DFT results

| formula | symmetry | functional | result |
|---|---|---|---|
| PbSiO4 | C2221 | M06-2X | calculated band gap 6.00 eV |
| Ta₅W₂ | R-3m | hybrid DFT (HSE06) | formation energy -0.07 eV per atom |
| LuPd₂Ag | P4/mmm | hybrid DFT (HSE06) | bulk modulus 120 GPa |
| Sr₂TiPbO₆ | Fm-3m | rSCAN | hole mass (harmonic mean over directions) 1.161 m_e |